First-principles data

Formula; Symmetry; System; Method; Remark; Result
D024 HfPd₃; -; -; LDA; -; DOS near EF (about ±0.4 eV) 0.151 states/eV per atom
Ca2Cu6P5; I4/mmm; -1.6% biaxial strain in the (001) plane; r2SCAN+D3(BJ); -; DOS near EF (about ±0.4 eV) 0.189 states/eV per atom
Sc₈SnPb₃N₂; Amm2; -; r2SCAN+SOC; -; DOS near EF (about ±0.4 eV) 0.629 states/eV per atom
AgFeSnSe₄; Imma; (001) biaxial strain, ε = +2%; r²SCAN; -; "DOS near EF (about ±0.4 eV) 0.272 states/eV per atom; near-EF spin polarization -34.33 %; max. atomic spin moment ms 1.221 Bohr magnetons"
La₄Ni₄Ge₂AsP; Imm2; +2.4% axial strain in the [010] direction; vdW-DF3-opt1; -; DOS near EF (about ±0.4 eV) 0.743 states/eV per atom
CrAu₅; C2/m; +2% strain along [001], no Poisson relaxation; PBEsol; -; "DOS near EF (about ±0.4 eV) 0.441 states/eV per atom; max. atomic spin moment ms 3.558 Bohr magnetons; σ (uniaxial, tension positive) 4.184 GPa"
Sc₂IrNi₂Pt; C2/c; -; HSE06; -; DOS near EF (about ±0.4 eV) 0.597 states/eV per atom
AlGa₃Sn₄Se₄; Pm; at the lattice parameters of AlGa₃Sn₄Te₄; r2SCAN+rVV10; -; DOS near EF (about ±0.4 eV) 0.144 states/eV per atom
Mn₂Pt₃Zn; P-3m1; at the lattice parameters of Mn₂Co₃Zn; BEEF-vdW; -; "DOS near EF (about ±0.4 eV) 0.665 states/eV per atom; near-EF spin polarization -35.61 %; max. atomic spin moment ms 3.409 Bohr magnetons"
Mo₂Re₂S₅TeSe₂; Pm; +1.5% axial strain in the [100] direction; rVV10; -; "DOS near EF (about ±0.4 eV) 0.464 states/eV per atom; strain energy 1.601 meV per atom; σ (uniaxial, tension positive) 1.624 GPa"
V₅W₃Pd₄; Imm2; -; PBEsol; doubtful: the average over energy may be far from the value at the Fermi level itself, and can even change the other way; DOS near EF (about ±0.4 eV) 0.842 states/eV per atom
RhSn2; Cmce; +1% biaxial strain in the (010) plane; r²SCAN; -; "DOS near EF (about ±0.4 eV) 0.356 states/eV per atom; strain energy 2.517 meV per atom; mean in-plane normal stress in the tension-positive convention 1.975 GPa"
Cd3Hg4S3Se4; R3m; on the lattice of Cd3Pb4S3Se4; r²SCAN; doubtful: a control may not isolate what it is meant to, or may not be quite as described; DOS near EF (about ±0.4 eV) 0.162 states/eV per atom
Ba₄TiRuO₈; Cmmm; -; LDA; -; "DOS near EF (about ±0.4 eV) 0.269 states/eV per atom; near-EF spin polarization -83.31 %; max. atomic spin moment ms 1.253 Bohr magnetons"
Sc8AsP3Se4; R-3m; -; LDA; -; DOS near EF (about ±0.4 eV) 0.409 states/eV per atom
Sc₅SiSe₄S; C2/m; -; LDA; -; DOS near EF (about ±0.4 eV) 0.255 states/eV per atom
Co₉AgCu₂; P-1; (001) biaxial strain, ε = -1%; r²SCAN; -; "DOS near EF (about ±0.4 eV) 0.822 states/eV per atom; near-EF spin polarization -69.55 %; max. atomic spin moment ms 1.935 Bohr magnetons"
Sn7Ge4C; P3m1; -; PBEsol; -; DOS near EF (about ±0.4 eV) 0.220 states/eV per atom
Ti3VC2P2; P-3m1; +3.6% uniaxial strain along [0001], other dimensions held; PBEsol; -; "DOS near EF (about ±0.4 eV) 0.454 states/eV per atom; strain energy 17.04 meV per atom; σ (uniaxial, tension positive) 12.28 GPa"
Y2ScZn6Al6; Fmmm; -1.2% uniaxial strain along [001]; BEEF-vdW; -; DOS near EF (about ±0.4 eV) 0.285 states/eV per atom
PdNi3Au3In5; P3m1; -; LDA; -; DOS near EF (about ±0.4 eV) 0.476 states/eV per atom
Mo2V2STe7; P3m1; -; rev-vdW-DF2; -; "DOS near EF (about ±0.4 eV) 0.477 states/eV per atom; near-EF spin polarization -10.67 %; max. atomic spin moment ms 0.810 Bohr magnetons"
Ga₂PAs; P-3m1; at the lattice parameters of Al₂PAs; PBEsol+D3(BJ); -; DOS near EF (about ±0.4 eV) 0.344 states/eV per atom
ZrCuSn; Pnma; -; TM; -; DOS near EF (about ±0.4 eV) 0.455 states/eV per atom